Formula	Space group	Theory	Bulk modulus B [GPa]
Sr3PBr3	Pm-3m	PET-OMAD-S (machine-learned potential)	33